formula; space group; functional; total magnetic moment per atom [μB per atom]
NaSbTe2; Cc, no. 9; r2SCAN; 0.00